Calculated properties

Q: What does PBE0 give for KPO2F2 (#62)?
A: The formation energy per atom is -2.62 eV/atom.

Q: What does DFT (PBE) give for cubic pyrochlore AgSbO3?
A: The formation energy per atom is -0.94 eV/atom.

Q: What does r2SCAN meta-GGA give for HfTaB4 (P6/mmm)?
A: The formation energy per atom is -0.89 eV/atom.

Q: What does r2SCAN meta-GGA give for Ni2NaSe2 (#139)?
A: The formation energy per atom is -0.54 eV/atom.